Computed values

Q: What does PBEsol on r²SCAN geometries give for one impact of a neutral 25 eV Ar atom on aminated monoclinic HfO2(001), with 3.8 bridging NH2 and 3.8 bridging OH per nm², after adding 3.8 HF per nm² (normal incidence aimed 0.12 Å from F and 1.94 Å from Hf, these being 0.3 Å above and 0.8 Å below the top respectively, slab at 0 K, at F_max on the projectile) (remark: not checked against measurements; one trajectory, not a mean)?
A: The system potential energy measured from that of the unperturbed target and the free projectile is 8.70 eV.

Task: estimate the r2SCAN result for one impact of a neutral 15 eV Ar atom on a-SiO2 with an areal Si-CH3 density of 4.1 per nm² (incident along the normal, on a line that passes 0.98 Å from H 1.2 Å above the top and 1.54 Å from H 1.4 Å above the top, slab at 0 K, at the moment of the greatest force on the projectile) (remark: not checked against measurements; one trajectory, not a mean; a learned potential made the glass).
Answer: system potential energy measured from that of the unperturbed target and the free projectile 5.44 eV

Task: estimate the PBEsol on r²SCAN geometries result for one impact of a neutral 5 eV H atom on rearranged form of bare β-Si3N4(0001) (incident along the normal, aimed at a point 0.1 Å from the highest Si atom, on a line that passes 0.10 Å from Si 0.6 Å below the top and 1.66 Å from N at the top, slab at 0 K, at the moment of the greatest force on the projectile) (remark: not checked against measurements; one trajectory, not a mean).
Answer: system potential energy measured from that of the unperturbed target and the free projectile 4.80 eV

Q: What does r2SCAN give for one impact of a neutral 25 eV Ar atom on Mo(110) + 0.5 ML O (3-fold hollow, 2×1) (impinging along the normal 0.1 Å from the top atom (O), path 0.10 Å from O raised 1.1 Å above the top and 1.65 Å from Mo at the top, 0 K substrate, snapshot at maximum force on the projectile) (remark: not checked against measurements; one trajectory, not a mean)?
A: The system potential energy measured from that of the unperturbed target and the free projectile is 11.50 eV.

Task: estimate the HSE06 on r²SCAN geometries result for one impact of a neutral 50 eV Ar atom on (100)-oriented Si slab with a 2×1 reconstruction and every dimer atom singly terminated by F (incident at 75° from the normal, on a line that passes 0.63 Å from F 1.5 Å above the top and 1.83 Å from F 1.5 Å above the top, slab at 0 K, at the moment of the greatest force on the projectile) (remark: not checked against measurements; one trajectory, not a mean).
Answer: system potential energy measured from that of the unperturbed target and the free projectile 13.71 eV

Task: estimate the PBEsol on r²SCAN geometries result for one impact of a neutral 25 eV Ar atom on isolated h-BN monolayer (incident along the normal, on a line that passes 0.08 Å from N at the top and 1.38 Å from B at the top, slab at 0 K, at the moment of the greatest force on the projectile) (remark: not checked against measurements; one trajectory, not a mean).
Answer: system potential energy measured from that of the unperturbed target and the free projectile 9.42 eV